DFT results

r2SCAN run on HfGeTe (P4/nmm) finished: formation enthalpy = -0.76 eV atom⁻¹
r2SCAN+rVV10 run on Nb2NiCuSe6 (R3m) finished: formation enthalpy = -0.69 eV atom⁻¹
r2SCAN run on Rb2ZrF6 (rubidium hexafluorozirconate) (Cmcm) finished: formation enthalpy = -3.68 eV atom⁻¹
r2SCAN run on Al8Cu4La (I4/mmm) finished: formation enthalpy = -0.33 eV atom⁻¹
r2SCAN+rVV10 run on ordered Cd0.2Zn0.8Cl2 (C2/m) finished: formation enthalpy = -1.41 eV atom⁻¹
r2SCAN run on Ta3ZrC4 (Pm-3m) finished: formation enthalpy = -0.77 eV atom⁻¹
r2SCAN+U run on La2MoO6 (I-42m) finished: formation enthalpy = -3.07 eV atom⁻¹
r2SCAN run on PtPd (R-3m), without spin polarization finished: formation enthalpy = 0.01 eV atom⁻¹
PBEsol run on LaPdGe (I41md) finished: formation enthalpy = -0.95 eV atom⁻¹
PBEsol run on L12 trinickel aluminide finished: formation enthalpy = -0.44 eV atom⁻¹; vs expt.: formation enthalpy = -37.5 kcal/mol (L1_2)
r2SCAN run on MgAgF4 (P2/m) finished: formation enthalpy = -2.49 eV atom⁻¹
r2SCAN run on Gd3Y2Pt2Ge (I-42m) finished: formation enthalpy = -0.95 eV atom⁻¹
r2SCAN+rVV10 run on NaCdPO4 (sodium cadmium orthophosphate) (Fdd2) finished: formation enthalpy = -2.24 eV atom⁻¹
r2SCAN+rVV10 run on SrCl2·2H2O (C2/c) finished: formation enthalpy = -1.72 eV atom⁻¹; vs expt.: formation enthalpy = -1438 kJ/mol for SrCl2(H2O)2 (298 K)
r2SCAN run on RuMnAs (P-62m) finished: formation enthalpy = -0.39 eV atom⁻¹
rev-vdW-DF2 run on alpha-hafnium nitride iodide finished: formation enthalpy = -1.52 eV atom⁻¹